Q: What does transition-state theory on r²SCAN+rVV10 give for tricarbonyl(trimethylenemethane)ruthenium adsorbed on a full inhibitor layer of (dimethylamino)dimethyl(octyl)silane (bound by SiMe2(nOct)(NMe2) → SiC12H28N* + ½ H2; 1.3 per nm²) on bare Cu(111) (1.48 nm² cell) (remark: not checked against measurements; with estimated vibrations)?
A: The Arrhenius activation energy of molecular desorption (250 °C) is 0.47 eV, the log10 of the prefactor of molecular desorption in s⁻¹ (250 °C) is 17.6, the log10 of the rate constant of molecular desorption in s⁻¹ (150 °C) is 11.9 and the log10 of the rate constant of molecular desorption in s⁻¹ (250 °C) is 13.0.

Task: estimate the transition-state theory on optB88-vdW//r²SCAN+rVV10 result for the reaction O-H* + Ru(EtCp)(dmpd) → O-Ru(dmpd)* + EtCpH (Ru(EtCp)(dmpd) = (2,4-dimethylpentadienyl)(ethylcyclopentadienyl)ruthenium) on hydroxylated monoclinic ZrO2(-111), with 4.5 bridging OH per nm² (1.33 nm² cell, gas at 10 Pa) (remark: r2SCAN+rVV10 missed its lab check on sticking probabilities; crowded by its periodic images).
Answer: log10 of the rate constant of the reaction from the adsorbed state in s⁻¹ (250 °C) -0.8

Q: What does r²SCAN+rVV10 give for the reaction [C6H6N]* + WOCl4 → Cl* + [C6H6N]WOCl3 at a full inhibitor layer of aniline (bound by aniline → C6H6N* + ½ H2; 4.5 per nm²) on pristine TiN(100) (1.78 nm² cell) (remark: not checked against measurements; from a constrained structure, not a true saddle; the top may be a constrained point on the way into the layer)?
A: The transition-state energy (relative to the separated reactants) is 0.55 eV.

Q: What does transition-state theory on r²SCAN+rVV10 give for the reaction C4H11O3Si* + H2 → Si(nBu)(OH)3 + H* at a full inhibitor layer of butyltrihydroxysilane (bound by Si(nBu)(OH)3 → SiC4H11O3* + ½ H2; 5.4 per nm²) on bare W(110) (1.48 nm² cell, gas at 10 Pa) (remark: this method missed its lab check on layers' densities and losses; may be too slow, as its settled product isn't used)?
A: The Arrhenius activation energy of desorption of the gaseous product (250 °C) is 1.49 eV, the log10 of the prefactor of desorption of the gaseous product in s⁻¹ (250 °C) is 22.4 and the log10 of the rate constant of desorption of the gaseous product in s⁻¹ (250 °C) is 8.0.

Task: estimate the RPBE//r²SCAN+rVV10 result for the reaction HfCpCl3 → Hf(C5H5)Cl2* + Cl* (HfCpCl3 = trichloro(cyclopentadienyl)hafnium) on disordered RuO2 layer on Ru(0001), with 3.8 OH per nm² (a model of ruthenium's native oxide) (1.57 nm² cell) (remark: not checked against measurements; its electronic state is in doubt; one patch of a glass that a learned potential made).
Answer: reaction energy (from the separated reactants to the adsorbed products, with the surface annealed) -0.12 eV

Q: What does transition-state theory on r²SCAN+rVV10 give for the reaction HfCp(NMe2)3 → C11H22HfN3* + H* (by C-H scission; HfCp(NMe2)3 = (cyclopentadienyl)tris(dimethylamido)hafnium) at a full inhibitor layer of (dimethylamino)dimethyl(octyl)silane (bound by SiMe2(nOct)(NMe2) → SiC12H28N* + ½ H2; 1.9 per nm²), less one molecule per cell, on clean Ru(0001) surface (1.57 nm² cell, gas at 10 Pa) (remark: not checked against measurements; assumes that the H is carried off; the reference layer relaxed to a lower form; with estimated vibrations)?
A: The log10 of the net rate per site in s⁻¹, ignoring competing reactions (150 °C) is -2.2, the log10 of the net rate per site in s⁻¹, ignoring competing reactions (250 °C) is -2.4 and the log10 of the net rate per site in s⁻¹, ignoring competing reactions (350 °C) is -3.1.

Q: What does transition-state theory on r²SCAN+rVV10 give for the reaction Ru(cymene)(chd) → Ru(cymene)* + chd (Ru(cymene)(chd) = (1,3-cyclohexadiene)(p-cymene)ruthenium) on native oxide of molybdenum, modeled as amorphous MoO₃ with 4.1 OH per nm² (1.46 nm² cell, gas at 10 Pa) (remark: this method missed its lab check on sticking probabilities; a lower path may exist; an upper limit; from a constrained structure, not a true saddle; its electronic state is in doubt; one patch of a glass that a learned potential made; with estimated vibrations)?
A: The log10 of the net rate per site in s⁻¹, ignoring competing reactions (150 °C) is -6.9, the log10 of the net rate per site in s⁻¹, ignoring competing reactions (250 °C) is -3.2, the log10 of the net rate per site in s⁻¹, ignoring competing reactions (350 °C) is -1.1 and the log10 of the net rate per site in s⁻¹, ignoring competing reactions (450 °C) is -1.0.

Task: estimate the transition-state theory on r²SCAN+rVV10 result for the reaction Si-H* + Ru(EtCp)2 → Si-Ru(EtCp)* + EtCpH (Ru(EtCp)2 = bis(ethylcyclopentadienyl)ruthenium) on β-Si3N4(0001) with 6.0 Si-H and 6.0 NH per nm² (1.50 nm² cell, gas at 10 Pa) (remark: this method missed its lab check on sticking probabilities).
Answer: Arrhenius activation energy of the reaction from the adsorbed state (250 °C) 2.63 eV, log10 of the prefactor of the reaction from the adsorbed state in s⁻¹ (250 °C) 12.6, log10 of the rate constant of the reaction from the adsorbed state in s⁻¹ (250 °C) -12.8, log10 of the reverse rate constant in s⁻¹ (250 °C) 8.7 and log10 of the reaction probability per collision (250 °C) -24.0